CaLa4Zn5(110) slab (space group P4/mmm), 7.8-Å-thick slab by vdW-DF2 (remark: doubtful: it includes the strain energy of another functional's geometry) -> surface energy σ 0.66 J m⁻²
Ag4Al3(110) slab (space group C2/m), 8.3-Å-thick slab by OFR2 (remark: doubtful: it includes the strain energy of another functional's geometry) -> surface energy σ 1.04 J m⁻²
Nb2SC MAX phase(11-20) slab (space group P63/mmc), 4.9-Å-thick slab by r²SCAN -> surface energy σ 1.92 J m⁻²
Rb2ReCl6(111) slab (space group Fm-3m), 17.2-Å-thick slab by r²SCAN+D3(BJ) (remark: not the ground state; doubtful: it includes the strain energy of another functional's geometry) -> surface energy σ 0.16 J m⁻²
NaAgCdSe2(11-20) slab (space group P3m1), 4.3-Å-thick slab by r²SCAN (remark: doubtful: it includes the strain energy of another functional's geometry) -> surface energy σ 0.37 J m⁻²
Fr2NaInF6(110) slab (space group Fm-3m), 6.4-Å-thick slab by r²SCAN -> surface energy σ 0.37 J m⁻²
chalcopyrite In0.5Ga0.5Sb(110) slab, 6.7-Å-thick slab by PET-MAD-S 1.6+D3(BJ) (machine-learned potential) -> surface energy σ 0.64 J m⁻²
rutile VO2(100) slab (space group P42/mnm), 9.1-Å-thick slab by PET-OMat-S (machine-learned potential) -> surface energy σ 1.03 J m⁻²
Hg2As3Br(010) slab (space group C2/c), 9.3-Å-thick slab by PBEsol -> surface energy σ 0.75 J m⁻²
TiCu4 (space group Pnma), (100) surface, 4.5 Å film by EAM (force field) -> surface energy σ 1.58 J m⁻²
Ir2RhAl8(001) slab (space group Immm), 17.1-Å-thick slab by PET-OMat-S (machine-learned potential) -> surface energy σ 1.69 J m⁻²
MgTaPt2 (space group P4/mmm), (110) surface, 10.1 Å film by r²SCAN -> surface energy σ 2.06 J m⁻²